DFT results

At the PBEsol+SOC level, Cu3CoSc4 [#123] shows a DOS within ~0.2 eV of EF of 0.764 states/eV per atom, a maximum local spin moment of 0.618 Bohr magnetons and a max. abs. orbital moment on a single atom of 0.038 Bohr magnetons.